DFT results

HSE06 ΔSCF on r²SCAN geometries run on a-InGaZnO₄ cooled at a rate of 270 × 10¹² K/s, In atom (with a share of the trapped electrons; neighbours O at 2.07, 2.07 and 2.14 Å; nearest metal In at 2.66 Å; 2.84 Å from the defect) at an O vacancy holding one H (charge -1; as H on metal; the missing O was bonded to 1 In, 1 Ga and 1 Zn; nearest metals Zn at 1.5 Å, Ga at 2.0 Å, In at 2.8 Å, In at 3.2 Å and Ga at 3.3 Å) (remark: not checked against measurements; a learned potential made the glass; it may ionize in a larger cell; metals trap two of the electrons, and in HSE06 such forms are almost never as stable as charge +1; without the cell's charged background, about 0.2 eV higher per unit of positive charge) finished: core-level In 3d binding-energy shift (relative to its element's mean in the defect-free film) = -0.50 eV